Computed values

Calculations on FeZr$_2$S$_4$ (Cm) with r²SCAN and PBEsol+U yield a strongest infrared line of 233 cm-1, a strongest infrared line's intensity of 652 km/mol, a total infrared intensity of 3270 km/mol and a highest polar longitudinal frequency of 392 cm-1.

Calculations on K$_2$CuTaSe$_4$ (Fddd) (at 300 K) with r²SCAN+rVV10 yield a median free path (heat carriers) of 7.7 nm, a median speed (heat carriers) of 1.6 km/s and a median lifetime (heat carriers) of 4.3 ps.

Calculations on SrSO$_4$ (P2$_1$/c) with r2SCAN yield a rms displacement along one axis at 0 K (Sr) of 0.041 Å, a rms displacement along one axis at 0 K (S) of 0.042 Å and a rms displacement along one axis at 0 K (O) of 0.063 Å.

With r2SCAN, we obtain for InRh5S8 (F-43m) (at 300 K) a cubic forces at classical thermal displacements percent of harmonic of 17, a four phonon percent of heat carrying phonons scattering of 3 and a tunnelling percent of conductivity of 5.

With r2SCAN, we obtain for BaMo$_3$Se$_3$ (P6$_3$/m) a vibrational free energy (50 K) of 29 meV/atom, a vibrational free energy (100 K) of 25 meV/atom, a vibrational free energy (200 K) of 5 meV/atom, a vibrational free energy (298 K) of -26 meV/atom, a vibrational free energy (600 K) of -164 meV/atom and a vibrational free energy (1000 K) of -407 meV/atom.

Calculations on WNbSr2N5 (Cmc21, #36) (evaluated at temperature T = 600 K) with r2SCAN yield a frequency below which heat is carried in 100 nm grains (50%) of 75 cm-1 and a frequency below which heat is carried in 100 nm grains (90%) of 287 cm-1.

Calculations on holes in Sr$_2$ZnBiP (P2$_1$/m) with r²SCAN+SOC (remark: The undoped crystal's own electrons and holes change the coefficient by 10 μV/K or more up to 10¹⁸ per cm³ at 600 K and up to 10¹⁹ at 900 K, and the second set's often at heavier doping and lower temperature too. Those values hang on the gap, and on giving electrons and holes the same relaxation time. r2SCAN usually makes a gap too narrow. HSE06 gives these bands a gap of 0.68 eV) yield a Seebeck coefficient at 900 K (doping 1e+18 per cm³) of 181 μV/K, a Seebeck coefficient at 900 K (doping 1e+19 per cm³) of 241 μV/K and a Seebeck coefficient at 900 K (doping 1e+20 per cm³) of 131 μV/K.

With r²SCAN+rVV10, we obtain for ordered Sc$_2$Te$_{2.5}$Se$_{0.5}$ (C2/m) a volume of 28.5 Å³ per atom.

Calculations on K$_4$CdAs$_2$ (R$\bar{3}$m) with HSE06+SOC yield a undoped conductivity over relaxation time (900 K) of 0.0057 ×10¹⁸ per Ω m s.

With r2SCAN, we obtain for Sr$_2$YCu$_2$AlO$_7$ (Ima2) (at 300 K) a cubic forces at classical thermal displacements percent of harmonic of 17, a four phonon percent of heat carrying phonons scattering of 9 and a tunnelling percent of conductivity of 22.

Calculations on K2PbO3 (Cmc21) with r2SCAN yield a strongest infrared line of 365 cm-1, a strongest infrared line's intensity of 739 km/mol, a total infrared intensity of 2437 km/mol and a highest polar longitudinal frequency of 617 cm-1.

With r²SCAN+rVV10, we obtain for Sr$_2$ZnSbP (P2$_1$/m) (at 300 K) a median speed (heat carriers along the worst direction) of 1.3 km/s and a median lifetime (heat carriers along the worst direction) of 12 ps.